low quartz (SiO2), Ag_i, most stable geometry for each charge state by HSE06 (remark: the supercell may bias an open shell's anisotropy; not checked against measurements) → change in defect formation energy at -1.5% volumetric strain under hydrostatic deformation, charge state +2, Fermi level at the VBM 23 meV, change in defect formation energy at +1.5% volumetric strain under hydrostatic deformation, charge state +2, Fermi level at the VBM -10 meV, formation enthalpy change of the defect in charge state +2 with -2% equibiaxial strain in the (001) plane, Fermi energy at the valence-band edge 100 meV, formation enthalpy change of the defect in charge state +2 with +2% equibiaxial strain in the (001) plane, Fermi energy at the valence-band edge -33 meV, change in defect formation energy at -1% strain under uniaxial stress along [100] for charge state +2, most favorable orientation, Fermi level at the VBM -11 meV, change in defect formation energy at +1% strain under uniaxial stress along [100] for charge state +2, most favorable orientation, Fermi level at the VBM -8 meV
baddeleyite-type HfO2, nearest-neighbor Si_Hf–Cu_i pair, most stable geometry for each charge state by HSE06 (remark: the supercell may bias an open shell's anisotropy; not checked against measurements) → change in defect formation energy at -1.5% volumetric strain under hydrostatic deformation, charge state +2, Fermi level at the VBM -9 meV, change in defect formation energy at +1.5% volumetric strain under hydrostatic deformation, charge state +2, Fermi level at the VBM -21 meV, formation enthalpy change of the defect in charge state +2 with -2% equibiaxial strain in the (001) plane, Fermi energy at the valence-band edge -438 meV, formation enthalpy change of the defect in charge state +2 with +2% equibiaxial strain in the (001) plane, Fermi energy at the valence-band edge 225 meV, strain-induced shift in formation energy for charge state q = +2 with EF at the valence band maximum, uniaxial stress along [100], ε = -1% -90 meV, strain-induced shift in formation energy for charge state q = +2 with EF at the valence band maximum, uniaxial stress along [100], ε = +1% 84 meV
β-Si3N4, nearest-neighbor C_Si–P_Si pair, most stable geometry for each charge state by HSE06 (remark: the supercell may bias an open shell's anisotropy; not checked against measurements) → ΔE^f (q = 0, hydrostatic, ΔV/V0 = -1.5%) -185 meV, ΔE^f (q = 0, hydrostatic, ΔV/V0 = +1.5%) 174 meV, ΔE_form (-2% biaxial strain, (001) plane, q = 0) -699 meV, change in defect formation energy at -1% strain under uniaxial stress along [100] for charge state 0, most favorable orientation -130 meV, change in defect formation energy at +1% strain under uniaxial stress along [100] for charge state 0, most favorable orientation 71 meV
α-Al2O3 in R-3c, Si on Al's site next to a vacancy of Al, in its lowest form at each charge by HSE06 (remark: the supercell may bias an open shell's anisotropy; not checked against measurements) → change in defect formation energy at -1.5% volumetric strain under hydrostatic deformation, charge state -1, Fermi level at the VBM -10 meV, change in defect formation energy at +1.5% volumetric strain under hydrostatic deformation, charge state -1, Fermi level at the VBM -6 meV, formation enthalpy change of the defect in charge state -1 with -2% equibiaxial strain in the (001) plane, Fermi energy at the valence-band edge -322 meV, formation enthalpy change of the defect in charge state -1 with +2% equibiaxial strain in the (001) plane, Fermi energy at the valence-band edge -24 meV, change in defect formation energy at -1% strain under uniaxial stress along [100] for charge state -1, most favorable orientation, Fermi level at the VBM -63 meV, change in defect formation energy at +1% strain under uniaxial stress along [100] for charge state -1, most favorable orientation, Fermi level at the VBM -11 meV
Ge-I, F_i, most stable geometry for each charge state by HSE06 → change in defect formation energy at -1.5% volumetric strain under hydrostatic deformation, charge state +1, Fermi level at the VBM 127 meV, change in defect formation energy at +1.5% volumetric strain under hydrostatic deformation, charge state +1, Fermi level at the VBM -124 meV, formation energy shift for q = +1 at EF = EV under +2% in-plane biaxial strain on (001), energetically preferred orientation -41 meV, change in defect formation energy at -1% strain under uniaxial stress along [110] for charge state +1, most favorable orientation, Fermi level at the VBM 82 meV, change in defect formation energy at +1% strain under uniaxial stress along [110] for charge state +1, most favorable orientation, Fermi level at the VBM -49 meV
C-type Sc2O3, nearest-neighbor V_Sc–H_i pair, most stable geometry for each charge state by HSE06 (remark: not checked against measurements) → change in defect formation energy at -1.5% volumetric strain under hydrostatic deformation, charge state -2, Fermi level at the VBM 86 meV, change in defect formation energy at +1.5% volumetric strain under hydrostatic deformation, charge state -2, Fermi level at the VBM -101 meV, formation energy shift for q = -2 at EF = EV under -2% in-plane biaxial strain on (001), energetically preferred orientation -119 meV, formation energy shift for q = -2 at EF = EV under +2% in-plane biaxial strain on (001), energetically preferred orientation -441 meV, change in defect formation energy at -1% strain under uniaxial stress along [110] for charge state -2, most favorable orientation, Fermi level at the VBM -52 meV, change in defect formation energy at +1% strain under uniaxial stress along [110] for charge state -2, most favorable orientation, Fermi level at the VBM -85 meV
wurtzite GaN in P63mc, #186, nearest-neighbor H_i–N_i pair, most stable geometry for each charge state by HSE06 (remark: not checked against measurements) → change in defect formation energy at -1.5% volumetric strain under hydrostatic deformation, charge state +1, Fermi level at the VBM 267 meV, change in defect formation energy at +1.5% volumetric strain under hydrostatic deformation, charge state +1, Fermi level at the VBM -258 meV, formation enthalpy change of the defect in charge state +1 with -2% equibiaxial strain in the (001) plane, Fermi energy at the valence-band edge 617 meV, formation enthalpy change of the defect in charge state +1 with +2% equibiaxial strain in the (001) plane, Fermi energy at the valence-band edge -462 meV, change in defect formation energy at -1% strain under uniaxial stress along [100] for charge state +1, most favorable orientation, Fermi level at the VBM 81 meV, change in defect formation energy at +1% strain under uniaxial stress along [100] for charge state +1, most favorable orientation, Fermi level at the VBM -111 meV
2H-AlN, Mo_Al, most stable geometry for each charge state by HSE06 (remark: not checked against measurements) → change in defect formation energy at -1.5% volumetric strain under hydrostatic deformation, charge state +1, Fermi level at the VBM 103 meV, change in defect formation energy at +1.5% volumetric strain under hydrostatic deformation, charge state +1, Fermi level at the VBM -100 meV, formation enthalpy change of the defect in charge state +1 with -2% equibiaxial strain in the (001) plane, Fermi energy at the valence-band edge 160 meV, formation enthalpy change of the defect in charge state +1 with +2% equibiaxial strain in the (001) plane, Fermi energy at the valence-band edge -153 meV, change in defect formation energy at -1% strain under uniaxial stress along [100] for charge state +1, most favorable orientation, Fermi level at the VBM 23 meV, change in defect formation energy at +1% strain under uniaxial stress along [100] for charge state +1, most favorable orientation, Fermi level at the VBM -27 meV
4H-SiC in P63mc, B on C's site next to P on C's site, in its lowest form at each charge by HSE06 (remark: not checked against measurements) → change in defect formation energy at -1.5% volumetric strain under hydrostatic deformation, charge state +1, Fermi level at the VBM 347 meV, change in defect formation energy at +1.5% volumetric strain under hydrostatic deformation, charge state +1, Fermi level at the VBM -340 meV, formation enthalpy change of the defect in charge state +1 with -2% equibiaxial strain in the (001) plane, Fermi energy at the valence-band edge 810 meV, formation enthalpy change of the defect in charge state +1 with +2% equibiaxial strain in the (001) plane, Fermi energy at the valence-band edge -628 meV, change in defect formation energy at -1% strain under uniaxial stress along [100] for charge state +1, most favorable orientation, Fermi level at the VBM 131 meV, change in defect formation energy at +1% strain under uniaxial stress along [100] for charge state +1, most favorable orientation, Fermi level at the VBM -152 meV
c-Si, nearest-neighbor In_Si–Co_i pair, most stable geometry for each charge state by HSE06 → ΔE^f (q = 0, hydrostatic, ΔV/V0 = -1.5%) 136 meV, ΔE^f (q = 0, hydrostatic, ΔV/V0 = +1.5%) -133 meV, E_f(ε) − E_f(0) for charge state q = 0, biaxial strain ε = -2% in the (001) plane, most favorable orientation 222 meV, E_f(ε) − E_f(0) for charge state q = 0, biaxial strain ε = +2% in the (001) plane, most favorable orientation -229 meV, change in defect formation energy at -1% strain under uniaxial stress along [110] for charge state 0, most favorable orientation 39 meV, change in defect formation energy at +1% strain under uniaxial stress along [110] for charge state 0, most favorable orientation -66 meV
B1 MgO, nearest-neighbor Na_Mg–V_O pair, most stable geometry for each charge state by HSE06 (remark: not checked against measurements) → change in defect formation energy at -1.5% volumetric strain under hydrostatic deformation, charge state +1, Fermi level at the VBM 125 meV, change in defect formation energy at +1.5% volumetric strain under hydrostatic deformation, charge state +1, Fermi level at the VBM -128 meV, formation energy shift for q = +1 at EF = EV under -2% in-plane biaxial strain on (001), energetically preferred orientation 224 meV, formation energy shift for q = +1 at EF = EV under +2% in-plane biaxial strain on (001), energetically preferred orientation -307 meV, change in defect formation energy at -1% strain under uniaxial stress along [110] for charge state +1, most favorable orientation, Fermi level at the VBM 73 meV, change in defect formation energy at +1% strain under uniaxial stress along [110] for charge state +1, most favorable orientation, Fermi level at the VBM -37 meV
B2 NiAl in Pm-3m, Al on Ni's site by PBEsol (remark: not checked against measurements) → change in defect formation energy at -1.5% volumetric strain under hydrostatic deformation 112 meV, change in defect formation energy at +1.5% volumetric strain under hydrostatic deformation -110 meV, ΔEf at -2% biaxial strain in the (001) plane 91 meV, ΔEf at +2% biaxial strain in the (001) plane -117 meV, change in defect formation energy at -1% strain under uniaxial stress along [100] 13 meV, change in defect formation energy at +1% strain under uniaxial stress along [100] -18 meV
cubic CaF2, F_i, most stable geometry for each charge state by HSE06 (remark: the supercell may bias an open shell's anisotropy; not checked against measurements) → ΔE^f (q = 0, hydrostatic, ΔV/V0 = -1.5%) 60 meV, ΔE^f (q = 0, hydrostatic, ΔV/V0 = +1.5%) -58 meV, E_f(ε) − E_f(0) for charge state q = 0, biaxial strain ε = -2% in the (001) plane, most favorable orientation 112 meV, E_f(ε) − E_f(0) for charge state q = 0, biaxial strain ε = +2% in the (001) plane, most favorable orientation -120 meV, change in defect formation energy at -1% strain under uniaxial stress along [110] for charge state 0, most favorable orientation 2 meV, change in defect formation energy at +1% strain under uniaxial stress along [110] for charge state 0, most favorable orientation -28 meV
monoclinic Ga2O3, nearest-neighbor N_O–N_O pair, most stable geometry for each charge state by HSE06 (remark: not checked against measurements) → ΔE^f (q = 0, hydrostatic, ΔV/V0 = -1.5%) 44 meV, ΔE^f (q = 0, hydrostatic, ΔV/V0 = +1.5%) -39 meV, ΔE_form (-2% biaxial strain, (001) plane, q = 0) 418 meV, ΔE_form (+2% biaxial strain, (001) plane, q = 0) -351 meV, formation energy relative to the unstrained crystal at -1% strain under [100] uniaxial stress, defect charge 0 91 meV, formation energy relative to the unstrained crystal at +1% strain under [100] uniaxial stress, defect charge 0 -82 meV
wurtzite BeO, nearest-neighbor V_O–V_O pair, most stable geometry for each charge state by HSE06 (remark: not checked against measurements) → change in defect formation energy at -1.5% volumetric strain under hydrostatic deformation, charge state +1, Fermi level at the VBM -14 meV, change in defect formation energy at +1.5% volumetric strain under hydrostatic deformation, charge state +1, Fermi level at the VBM 1 meV, formation enthalpy change of the defect in charge state +1 with -2% equibiaxial strain in the (001) plane, Fermi energy at the valence-band edge -71 meV, formation enthalpy change of the defect in charge state +1 with +2% equibiaxial strain in the (001) plane, Fermi energy at the valence-band edge 50 meV, change in defect formation energy at -1% strain under uniaxial stress along [100] for charge state +1, most favorable orientation, Fermi level at the VBM -15 meV, change in defect formation energy at +1% strain under uniaxial stress along [100] for charge state +1, most favorable orientation, Fermi level at the VBM 12 meV
baddeleyite (ZrO2), nearest-neighbor Al_Zr–V_O pair, most stable geometry for each charge state by HSE06 (remark: not checked against measurements) → change in defect formation energy at -1.5% volumetric strain under hydrostatic deformation, charge state -1, Fermi level at the VBM -85 meV, change in defect formation energy at +1.5% volumetric strain under hydrostatic deformation, charge state -1, Fermi level at the VBM 92 meV, formation enthalpy change of the defect in charge state -1 with -2% equibiaxial strain in the (001) plane, Fermi energy at the valence-band edge -261 meV, formation enthalpy change of the defect in charge state -1 with +2% equibiaxial strain in the (001) plane, Fermi energy at the valence-band edge 148 meV, strain-induced shift in formation energy for charge state q = -1 with EF at the valence band maximum, uniaxial stress along [100], ε = -1% 15 meV, strain-induced shift in formation energy for charge state q = -1 with EF at the valence band maximum, uniaxial stress along [100], ε = +1% -15 meV
CuAu-type In0.5Ga0.5As, As_Ga, chemically ordered alloy, most stable configuration at every charge state by HSE06 (remark: not checked against measurements) → change in defect formation energy at -1.5% volumetric strain under hydrostatic deformation, charge state +2, Fermi level at the VBM 51 meV, change in defect formation energy at +1.5% volumetric strain under hydrostatic deformation, charge state +2, Fermi level at the VBM -51 meV, formation enthalpy change of the defect in charge state +2 with -2% equibiaxial strain in the (001) plane, Fermi energy at the valence-band edge 200 meV, formation enthalpy change of the defect in charge state +2 with +2% equibiaxial strain in the (001) plane, Fermi energy at the valence-band edge -122 meV, strain-induced shift in formation energy, uniaxial stress along tetragonal [100], -1% strain, q = +2, EF = E_VBM 125 meV, strain-induced shift in formation energy, uniaxial stress along tetragonal [100], +1% strain, q = +2, EF = E_VBM 23 meV
fluorite-type NiSi2, Sb_Si by PBEsol (remark: not checked against measurements) → change in defect formation energy at -1.5% volumetric strain under hydrostatic deformation 204 meV, change in defect formation energy at +1.5% volumetric strain under hydrostatic deformation -197 meV, ΔEf at -2% biaxial strain in the (001) plane 160 meV, ΔEf at +2% biaxial strain in the (001) plane -134 meV, change in defect formation energy at -1% strain under uniaxial stress along [100] 23 meV, change in defect formation energy at +1% strain under uniaxial stress along [100] -22 meV
HfSiO4 in I41/amd, #141, nearest-neighbor F_O–H_i pair, most stable geometry for each charge state by HSE06 (remark: the pair may not be bound; not checked against measurements) → change in defect formation energy at -1.5% volumetric strain under hydrostatic deformation, charge state +2, Fermi level at the VBM 81 meV, change in defect formation energy at +1.5% volumetric strain under hydrostatic deformation, charge state +2, Fermi level at the VBM -81 meV, formation enthalpy change of the defect in charge state +2 with -2% equibiaxial strain in the (001) plane, Fermi energy at the valence-band edge 106 meV, formation enthalpy change of the defect in charge state +2 with +2% equibiaxial strain in the (001) plane, Fermi energy at the valence-band edge -97 meV, change in defect formation energy at -1% strain under uniaxial stress along [100] for charge state +2, most favorable orientation, Fermi level at the VBM 25 meV, change in defect formation energy at +1% strain under uniaxial stress along [100] for charge state +2, most favorable orientation, Fermi level at the VBM -28 meV
L12 Al3Sc in Pm-3m, #221, Si_Al by PBEsol (remark: not checked against measurements) → change in defect formation energy at -1.5% volumetric strain under hydrostatic deformation -32 meV, change in defect formation energy at +1.5% volumetric strain under hydrostatic deformation 31 meV, formation energy shift under -2% in-plane biaxial strain on (001), energetically preferred orientation -105 meV, formation energy shift under +2% in-plane biaxial strain on (001), energetically preferred orientation 36 meV, ΔE_form (-1% strain, uniaxial stress ∥ [100], most stable orientation) -21 meV, ΔE_form (+1% strain, uniaxial stress ∥ [100], most stable orientation) 0 meV
Cu in Fm-3m, #225, Cr_Cu by PBEsol (remark: this method missed its lab check) → change in defect formation energy at -1.5% volumetric strain under hydrostatic deformation 45 meV, change in defect formation energy at +1.5% volumetric strain under hydrostatic deformation -44 meV, ΔEf at -2% biaxial strain in the (111) plane 76 meV, ΔEf at +2% biaxial strain in the (111) plane -71 meV, change in defect formation energy at -1% strain under uniaxial stress along [100] 5 meV, change in defect formation energy at +1% strain under uniaxial stress along [100] -6 meV
C54-TiSi2, Ag_Ti by PBEsol (remark: not checked against measurements) → change in defect formation energy at -1.5% volumetric strain under hydrostatic deformation 51 meV, change in defect formation energy at +1.5% volumetric strain under hydrostatic deformation -53 meV, ΔEf at -2% biaxial strain in the (001) plane 23 meV, ΔEf at +2% biaxial strain in the (001) plane -123 meV, change in defect formation energy at -1% strain under uniaxial stress along [100] -12 meV, change in defect formation energy at +1% strain under uniaxial stress along [100] 2 meV
rocksalt TiC, Mn_Ti by PBEsol (remark: not checked against measurements) → change in defect formation energy at -1.5% volumetric strain under hydrostatic deformation -86 meV, change in defect formation energy at +1.5% volumetric strain under hydrostatic deformation 81 meV, ΔEf at -2% biaxial strain in the (001) plane -196 meV, ΔEf at +2% biaxial strain in the (001) plane 154 meV, change in defect formation energy at -1% strain under uniaxial stress along [100] -37 meV, change in defect formation energy at +1% strain under uniaxial stress along [100] 33 meV
diamond (C), nearest-neighbor H_i–H_i pair, most stable geometry for each charge state by HSE06 → ΔE^f (q = 0, hydrostatic, ΔV/V0 = -1.5%) 335 meV, ΔE^f (q = 0, hydrostatic, ΔV/V0 = +1.5%) -329 meV, E_f(ε) − E_f(0) for charge state q = 0, biaxial strain ε = -2% in the (001) plane, most favorable orientation 781 meV, E_f(ε) − E_f(0) for charge state q = 0, biaxial strain ε = +2% in the (001) plane, most favorable orientation -776 meV, change in defect formation energy at -1% strain under uniaxial stress along [110] for charge state 0, most favorable orientation 103 meV, change in defect formation energy at +1% strain under uniaxial stress along [110] for charge state 0, most favorable orientation -284 meV